Simulation summary

| Crystal | Space group | System | Theory | Remark | Surface energy [J m-2] | experimental value |
|---|---|---|---|---|---|---|
| ScInN2 | P4/mmm | (110) surface plane, 6.8 Å film | SevenNet-0 (machine-learned potential) | - | 0.85 | - |
| MoPt2-type VPt2 | Immm | (001) surface, 8.4 Å film | PET-OMat-S (machine-learned potential) | - | 2.04 | - |
| ScNbSi2 | Pmc21 | (010) surface plane, 5.2 Å film | PBE | - | 1.91 | - |
| YF3 | Pnma | (010) surface plane, 6.9 Å film | PBE | - | 0.34 | - |
| FeSi-type RuSi | - | (001) surface plane, 7.0 Å film | MACE-MPA-0 (machine-learned potential) | - | 2.06 | - |
| hcp Ag | P63/mmc | (0001) surface plane, 16.4 Å film | PBE+D3(BJ) | doubtful: it includes the strain energy of another functional's geometry | 1.38 | Ag (Fm-3m): mean surface energy 1.14 J/m² (crystal-vapor) |
| HfZrN2 | P-6m2 | (11-20) surface plane, 6.3 Å film | vdW-DF-C09 | doubtful: it includes the strain energy of another functional's geometry | 3.15 | - |
| Zn2SeS | P3m1 | (11-20) surface, 3.9 Å film | PET-MAD-S 1.6 (machine-learned potential) | - | 0.37 | - |
| AlBNP | P3m1 | (11-20) surface plane, 7.9 Å film | PBEsol | doubtful: it includes the strain energy of another functional's geometry | 1.43 | - |
| fcc Ni | - | (111) surface plane, 4.0 Å film | PET-OMat-S (machine-learned potential) | - | 2.02 | Ni (Fm-3m): mean surface energy 1.81 J/m² (solid-vapor, at the melting point) |
| WMoSi4 | C2/m | (100) surface plane, 15.7 Å film | PBEsol | doubtful: it includes the strain energy of another functional's geometry | 2.69 | - |
| Zn5Se4Te | R3m | (11-20) surface plane, 4.0 Å film | LDA | - | 0.40 | - |
| PbSn | R-3m | (11-20) surface, 10.2 Å film | MACE-MPA-0 (machine-learned potential) | - | 0.28 | - |
| Cs2SnCl6 | Fm-3m | (111) surface, 11.5 Å film | LDA | - | 0.12 | - |
| B4N3P | Cm | (010) surface plane, 6.8 Å film | r2SCAN | - | 1.06 | - |
| GaAlP2 | Pmc21 | (010) surface plane, 6.7 Å film | PBE+D3 | doubtful: it includes the strain energy of another functional's geometry | 0.82 | - |